According to DFT (r2SCAN), an O vacancy with added 2 F near the interface of amorphous SiO2 on amorphous InGaZnO4 (3.3 Å into the amorphous InGaZnO4 from interface 1) (remark: one site in one model; includes a wider rearrangement of the stack; not checked against measurements) has an energy released on binding 2 free F atoms at constant charge 0 of 9.63 eV.